Calculated properties

* amorphous InGaZnO4, Os on In's site: HSE06 hybrid DFT (remark: this method failed its lab check; a learned potential made the glass; often metastable) site-to-site standard deviation of the ε(+1/0) transition level relative to the valence band maximum 0.23 eV, site-to-site standard deviation of the ε(0/-1) transition level relative to the valence band maximum 0.26 eV, site-to-site standard deviation of the ε(+1/-1) transition level relative to the valence band maximum 0.06 eV
* amorphous Si–As–Te–Se (16 at.% Si, 5 at.% As, 56 at.% Te and 23 at.% Se): r²SCAN+rVV10 (remark: a learned potential made the glass) density 4.745 g/cc, Young's modulus of elasticity 16.274 GPa, mean coordination number 2.483, mean bond length 2.565 Å, formation energy E_f -0.060 eV atom⁻¹
* amorphous Si-Sr-O-N (cation ratio Si:Sr = 87:13, N/(N+O) = 0.22): a learned potential density 2.756 g/cc, number density 71.804 atoms/nm³, ⟨CN_cation⟩ 4.379
* amorphous Si-Sr-Al-O-N (cation ratio Si:Sr:Al = 71:15:14, N/(N+O) = 0.5): r²SCAN+rVV10 (remark: a learned potential made the glass) density 3.104 g/cc, Young's modulus of elasticity 135.060 GPa, ⟨CN_cation⟩ 4.498, mean bond length 1.951 Å, formation energy E_f -2.076 eV atom⁻¹